Compound & Space group & System & Functional & Remark & Result \\
\hline
AlVNb2O8 & Cm & - & GGA-PBEsol & - & largest spin moment on one atom 1.658 μB; energy of mixing from AlNbO4 and VNbO4 in the C2/m structure 9.824 meV/atom \\
Ga8Se3S5 & P3m1 & neutral Se vacancy (site 2 of 3), 48-atom cell & DD-r2SCANH & - & theoretical widest gap near the Fermi level 1.740 eV; theoretical gap between filled and empty levels 1.740 eV \\
tetragonal Al$_{2}$Cu$_{4}$ScZn & P4/mmm, No. 123 & - & HSE06 hybrid DFT & - & density of states within about 0.4 eV of the Fermi level 0.293 states/eV per atom \\
LuPd2Si2 & I4/mmm & neutral Pd vacancy, 25-atom cell, from the pure elements & optB88-vdW & doubtful: it includes the strain energy of another functional's geometry & formation energy 1.47 eV \\
orthorhombic CoCu$_{3}$Ni & Imm2, No. 44 & - & HSE06 hybrid DFT & doubtful: it includes the strain energy of another functional's geometry & energy of mixing from Co2Cu3 and Ni2Cu3 in the Immm structure -23.00 meV/atom \\
tetragonal Au$_{2}$RhSc(100) slab & I-4m2, No. 119 & 8.1 Å thick film & r2SCAN meta-GGA & - & surface energy 1.62 J/m2 \\
trigonal CCrHfN & P3m1, No. 156 & - & GGA-PBEsol & - & density of states within about 0.4 eV of the Fermi level 0.525 states/eV per atom; spin polarisation near the Fermi level 54.79 %; largest spin moment on one atom 2.031 μB \\
monoclinic Br$_{6}$SnZr & C2/m, No. 12 & - & HISS+SOC & - & theoretical smallest direct gap 2.973 eV \\